Calculated properties

We ran r2SCAN+rVV10 on the band of the Si-Si stretch of SiH3 bonded to Si (mixed with the motion of the slab's own bonds; one mode per cell) at the reacting site after the step Si2H6(g) → SiH3* + SiH3* (at the two atoms of one dimer (bare Si and bare C)) on Si(001)-(2×1) slab with the remaining surface sites passivated by hydrogen (in-plane cell area of 2.4 nm²) (remark: the product may have lower forms; less sure, as it couples to atoms that were held) and found that its harm. freq. is 452 cm⁻¹ and its harmonic wavenumber ν̃ of the deuterated analogue (D instead of H) is 452 cm⁻¹.